DFT results

PBEsol run on Sc₄GeS₂ (space group P2₁/m), neutral Sc-on-Ge antisite defect, supercell size: 28 atoms, reference: pure elements finished: formation energy = 3.45 eV
r2SCAN run on LaCu3O4 (space group Pm-3n), Zn substituting for Cu, 1 in 12 finished: substitutional energy = -0.95 eV
r2SCAN run on WNi₈ (001) surface (space group I4/mmm), 7.1 Å slab finished: work function Φ = 4.90 eV
r2SCAN run on ordered Rb₀.₅Li₀.₅Cl (space group P4/nmm) finished: atomic volume = 26.0 Å³ per atom